RPBE//r²SCAN+rVV10 predicts that the reaction Ge2H6(g) + H* → GeH3* + GeH4(g) (exchange with a surface group; the molecule's Ge atom gives one of its own H atoms to the leaving group, and takes the surface's) at a surface Si atom on strained Si0.75Ge0.25(001)-(2×1):H, lattice-matched in plane to Si (strain −1.0%) (surface cell area 2.36 nm²) (remark: not checked against measurements; one random arrangement of the alloy) has an E_ads of the unreacted molecule (negative = bound) of 0.39 eV, a net reaction energy including product desorption, from separated reactants to separated products of 0.03 eV, a reaction energy excluding product desorption (separated reactants to adsorbed products) of 0.15 eV and a desorption energy E_des (gaseous product) of -0.12 eV.
harmonic transition-state theory on optB88-vdW//rev-vdW-DF2 predicts that the reaction Sc(Me-amd)Cp2* + H* → ScCp2* + HMe-amd* on Al/Sc-terminated Al3Sc(111) (HMe-amd: N,N'-dimethylacetamidine, Me-amd: N,N'-dimethylacetamidinate) (remark: the same calculation in rev-vdW-DF2 missed its lab check on barriers; only an estimate, as no saddle converged) has a log10 of the forward rate coefficient in s⁻¹ per surface site at 200 °C, for unit coverages of the reactants of -15.4, a log10 of the forward rate coefficient in s⁻¹ per surface site at 300 °C, for unit coverages of the reactants of -10.4, a log10 of the forward rate coefficient in s⁻¹ per surface site at 400 °C, for unit coverages of the reactants of -6.9 and a lg(k_rev/s⁻¹) at 300 °C, site-normalised, unit coverages of -6.0.
transition-state theory on rev-vdW-DF2//r²SCAN+rVV10 predicts that the reaction MoCl5 → MoCl4* + Cl* at a full inhibitor layer of acetylacetone (enol) (bound by Hacac + OH* → C5H7O2* + H2O; 3.1 per nm²), less one molecule per cell, on amorphous Ta2O5 with 4.7×10¹⁴ OH/cm² (lateral cell area 1.27 nm², under 10 Pa of gas) (remark: not checked against measurements; a product has no bond to the surface, and might desorb; from a constrained structure, not a true saddle; one patch of a glass that a learned potential made; other bonds change too; the product can fall back, so it assumes a further step that takes 1 s; the reference layer relaxed to a lower form; the slab has a lower form; with estimated vibrations) has a log10(net TOF / s⁻¹) at 250 °C, without competing reactions of 3.4, a log10(net TOF / s⁻¹) at 400 °C, without competing reactions of -0.2 and a log10(net TOF / s⁻¹) at 550 °C, without competing reactions of -2.5.
r2SCAN meta-GGA gives an O atom (bonded to 3 In; 2.39 Å from the defect) at interstitial H (charge -1; as H on metal; nearest metals Ga at 1.7 Å, In at 2.1 Å, In at 2.4 Å, Zn at 2.8 Å and In at 3.0 Å) in amorphous multicomponent oxide with In, Ga and Zn cations in a mole ratio of 1:2:1 (remark: not checked against measurements; a learned potential made the glass; usually not the lowest form at this charge; includes a lasting rearrangement of the glass; without the cell's charged background, about 0.2 eV higher per unit of positive charge; with the core hole its sign may differ) an O 1s binding energy shift without final-state effects, relative to the O average in the defect-free film of -0.50 eV and an initial-state O 1s core-level binding energy shift relative to the same atom in the defect-free structure of -0.36 eV.